DFT results

reaction Al(C2H5)(Cp)* → Al(C2H5)* + (Cp)* on Al-terminated D023-ZrAl3(110) by rev-vdW-DF2 (remark: this method puts whole depositions too far uphill) => Δ_rE for separately adsorbed species -0.27 eV
amorphous In-Ga-Zn oxide (In:Ga:Zn = 2:1:3), Ga atom (bonded to 4 O; 2.91 Å from the defect) at interstitial H (charge +1; as a hydroxyl; nearest metals Ga at 2.2 Å, Zn at 2.4 Å, Zn at 2.6 Å, Ga at 2.9 Å and In at 2.9 Å) by r²SCAN (remark: not checked against measurements; a learned potential made the glass; without the cell's charged background, about 0.2 eV higher per unit of positive charge; with the core hole its sign may differ) => initial-state contribution to the Ga 1s binding energy shift from the average over Ga atoms in the defect-free film -0.05 eV, initial-state chemical shift of the Ga 1s XPS binding energy from the same atom's defect-free value 0.15 eV
clean silicon (100) surface with p(2×2) dimer buckling, band of the rock of CH3 bonded to N (mixed with the rock of CH3 bonded to C; rock of CH2 bonded to C and N; the higher in wavenumber of 2 such; 3 modes per cell) at the reacting site after the step Hf(NEtMe)4 → Hf(NEtMe)3* + NEtMe*, 1.2 nm² cell by r2SCAN+rVV10 (remark: not checked against measurements; the product may have lower forms) => out-of-plane IR intensity per cell 8.7 km/mol
F-43m phase of GaP with O-for-P substitution at 6.25% of the P positions (doping level 1.5×10²¹ cm⁻³), periodic array of neutral dopants, at the undoped r2SCAN lattice, no spin-orbit coupling by r²SCAN (remark: not checked against measurements) => energy of the L-point electron valley measured from the conduction-band edge, without doping 0.186 eV, energy of the zone-centre electron valley measured from the conduction-band edge, without doping 0.485 eV
(0001) face of β-Si3N4 carrying 6.0 Si–H and 6.0 NH per nm², etch step (*N)2(*NH)SiH + HF(g) + NH3(g) → (*N)2(*NH)SiF + H2(g) + NH3(g) (HF replacing H, with NH3 as the proton's relay), 1.50 nm² cell by rev-vdW-DF2//r2SCAN+rVV10 (remark: r2SCAN+rVV10 missed its lab check on barriers; a higher saddle may lie on the way; the saddle covers only part of the step) => intrinsic activation barrier (referenced to the adsorbed reactants) 1.41 eV, E_TS (relative to separated reactants) 0.29 eV, E_a,rev (from adsorbed products) 2.12 eV
clean m-HfO2(-111), F atom (in CF; bonded to C) of reacted CF2 (split into CF (on Hf and O) and F (on Hf)), coverage 0.76 per nm² by HSE06 ΔSCF on r2SCAN+rVV10 geometries (remark: not checked against measurements; other products may be lower) => F 1s XPS chemical shift referenced to the F atom bonded to C in the free CF2 molecule -3.23 eV
4H-SiC, nitrogen substituting for carbon paired with sulfur substituting for carbon, 4H polytype, charge 0, spin 1/2, on the hexagonal site of C and the quasi-cubic site of C, about Cs symmetry, nucleus: S with 4 Si at 2.15 to 2.46 Å, part of the defect, 2.33 Å from the atom with the most spin by HSE (remark: probably depends on the cell's size; the isotropic part lacks core polarization) => isotropic hyperfine parameter a for ³³S 35.1 MHz, ³³S axial hyperfine coupling constant b (where A∥ = a + 2b) 1.73 MHz
a Si vacancy with added 4 H near the interface of Si4O5N2 on Si(001), 1.0 Å into the Si from interface 1 by r²SCAN (remark: one site in one model; one charge is only metastable; the same calculation in HSE06 missed its lab check) => thermodynamic charge-state transition energy (+2/0) from the top of the silicon valence band -0.47 eV